According to band alignment in G0W0 (on r2SCAN's bands), triclinic Mo2V2O11 (1-10) [P-1, No. 2] has an electron affinity by G0W0 at the most stable face of 6.12 eV.
According to band alignment in G0W0 (on r2SCAN's bands), the (0001) surface plane of rhombohedral ZrNCl (zirconium nitride chloride) [R-3m, No. 166] has an electron affinity by G0W0 at the most stable face of 4.58 eV.